Simulation summary

With r2SCAN meta-GGA, we obtain for alpha-NaAlO2 [R-3m] (temperature: 300, grain: 20) a κL along c at 300 K (r2SCAN-BTE) of 13.26 W m-1 K-1.